Calculated properties

We ran HSE06 on the Cd_Ga defect in Y2Ir3GaSi4 (P-4m2) (on 1 of 4 sublattice sites) and found that its substitution energy E_sub is 0.71 eV.
We ran HSE06 on the Sb_In defect in delafossite AgInO2 (on 1 of 7 sublattice sites) and found that its substitution energy E_sub is 1.88 eV.
When Ga substituting for Cu (site 1 of 2) in kesterite Cu2ZnGeS4 (I-4) (1 in 8) is calculated with HSE06 (remark: doubtful: it includes the strain energy of another functional's geometry), the substitution energy E_sub is 2.57 eV.
When the Zn_Mn defect in V6MnIn (Pm-3) (on 1 of 4 sublattice sites) is calculated with LDA (remark: doubtful: it includes the strain energy of another functional's geometry), the substitution energy E_sub is 0.34 eV.
We ran HSE06 on W substituting for Mg (3-fold site) in Mg3BN3 (P63/mmc) (1 in 24) (remark: doubtful: it includes the strain energy of another functional's geometry) and found that its substitution energy E_sub is 4.92 eV.
When P substituting for As in Cu3AsS2Se2 (Fmm2) (1 in 4) is calculated with PET-OMat-S (machine-learned potential), the substitution energy E_sub is -0.14 eV.
We ran r2SCAN on C substituting for B in a sheet of BSe (1 in 32) and found that its substitution energy E_sub is 3.50 eV.
When the Cd_Ti defect in tetragonal PbTiO3 (P4mm) (on 1 of 8 sublattice sites) is calculated with AM05 (remark: doubtful: it includes the strain energy of another functional's geometry), the substitution energy E_sub is 8.57 eV.
When the Bi_Sb defect in Hf6IrSb2 (P31m) (on 1 of 6 sublattice sites) is calculated with PBEsol, the substitution energy E_sub is 1.02 eV.
We ran PET-OMat-S+D3(BJ) (machine-learned potential) on Si substituting for N (6-fold site) in CaTiN2 (Pmmn) (1 in 16) and found that its substitution energy E_sub is 4.81 eV.
When the Sc_Sn defect in kesterite Cu2ZnSnSe4 (on 1 of 5 sublattice sites) is calculated with r2SCAN, the substitution energy E_sub is -2.79 eV.
When the Fe_Zr defect in ZrV2O7 (Pa-3) (on 1 of 4 sublattice sites) is calculated with r2SCAN, the substitution energy E_sub is 8.44 eV.